First-principles data

We ran HSE06 on r2SCAN+rVV10 geometries on polar orthorhombic (Pca21) HfO2 with Sn on 6.25% of the cation sites ((001) film, in-plane biaxial strain -2%, a single quasi-random Hf30Sn2O64 configuration, best (lowest) unconstrained path found for reversing P in 32 f.u.) (remark: not checked against measurements; the path passes a structure below both polar states) and found that its energy barrier to polarisation reversal, ΔEb is 35.6 meV per formula unit.
We ran transition-state theory on RPBE//r2SCAN+rVV10 on the etch step (*N)2(*NH)Si(OCH3) + HF(g) + H2O(g) → (*N)2(*NH)SiF + CH3OH(g) + H2O(g) (HF replacing OCH3, with H2O as the proton's relay) on β-Si3N4(0001) with surface group densities of 6.0 nm⁻² for NH2 and 6.0 nm⁻² for NH (lateral cell size: 1.50 nm²) (remark: r2SCAN+rVV10 missed its lab check on barriers; a lower path may exist; a proton is already shared or passed in the adsorbed state) and found that its log10 k (k in s⁻¹, reaction from the adsorbed state, 25 °C) is -25.5, its log10 k (k in s⁻¹, reaction from the adsorbed state, 250 °C) is -9.9 and its log10 k (k in s⁻¹, reaction from the adsorbed state, 600 °C) is -1.7.
We ran DFT (r2SCAN) on an O atom (bonded to 1 In, 1 Ga and 1 Zn; 2.57 Å from the defect) at an O vacancy holding two H (charge 0; as two H on metals; the missing O was bonded to 3 In and 1 Ga; nearest metals Ga at 1.9 Å, In at 2.3 Å, In at 2.4 Å, In at 2.8 Å and Zn at 3.3 Å) in reduced-density amorphous InGaZnO4 (ρ = 5.53 g cm⁻³) (remark: such values missed their lab check; a learned potential made the glass; includes a lasting rearrangement of the glass) and found that its C_Q (e²qQ/h) of ¹⁷O is 4.88 MHz and its electric field gradient asymmetry parameter is 0.26.
We ran hybrid DFT (HSE06) on the Mo(i) defect in 4H-SiC (4H polytype, charge +3, spin 3/2, about C3v symmetry, nucleus: Mo with 6 C at 2.11 to 2.32 Å and 6 Si at 2.27 to 2.56 Å, part of the defect and with the most spin) (remark: transition-metal guests' couplings missed their lab check; the ground state is unsure; the orbital term is left out, and may be large) and found that its isotropic ⁹⁵Mo hyperfine coupling a is 50.1 MHz and its anisotropic ⁹⁵Mo hyperfine constant b (A∥ = a + 2b) is -1.78 MHz.
We ran hybrid DFT (HSE06) on N on O's site in amorphous In-Ga oxide (In:Ga = 1:5) (mean over 8 sites with 3 Ga around the replaced O) (remark: a learned potential made the glass; not checked against measurements, and a related check on crystals missed) and found that its ε(1-/1+) − Ev is 2.09 eV.
We ran LAK ΔSCF on r2SCAN geometries on an In atom (with a share of the trapped electrons; neighbours O at 2.18, 2.19, 2.23 and 2.56 Å; nearest metal In at 2.95 Å; 1.73 Å from the defect) at an O vacancy with one H 3.5 Å away (charge -1; as H on metal; the missing O was bonded to 2 In and 1 Ga; the metals nearest to the vacant site are In at 1.7 Å, In at 1.8 Å, In at 2.1 Å, In at 3.0 Å and In at 3.6 Å) in a-InGaZnO (In:Ga:Zn = 4:1:1) (remark: not checked against measurements; a learned potential made the glass; it may ionize in a larger cell; metals trap two of the electrons, and in HSE06 such forms are almost never as stable as charge +1; without the cell's charged background, about 0.2 eV higher per unit of positive charge) and found that its In 3d binding energy relative to the average for indium in the defect-free film is -0.26 eV.
When V_Ge near the interface of SiO2 on strain-relaxed Si0.25Ge0.75(001) (6.1 Å into Si0.25Ge0.75 from interface no. 2, site having 3 Ge and 1 Si atoms as bonding partners) is calculated with hybrid DFT (HSE06) (remark: one site in one model; a nearby site is lower; a lower state of another sort isn't counted; this method missed its lab check), the vertical charge transition level above the Si0.25Ge0.75 VBM (charge -1 → -2) is 0.72 eV, the E_rel (q: -1 → -2, after the vertical transition) is 0.11 eV, the vertical charge transition level above the Si0.25Ge0.75 VBM (charge -2 → -1) is 0.41 eV, the E_rel (q: -2 → -1, after the vertical transition) is 0.20 eV and the mass-weighted displacement ΔQ between charge states -1 and -2 is 6.7 amu^½ Å.
We ran r2SCAN+rVV10 on the reaction H2O(g) → O(surface) + H2(g) on diamond(100)-(2×1), with one H on each dimer atom, after adsorbing 1.0 O per nm² (1.01 nm² cell) (remark: this method missed its lab check on metals; a rebuilt layer, which a real surface needn't reach) and found that its ΔEr averaged over coverage from 0 to this value is 0.73 eV.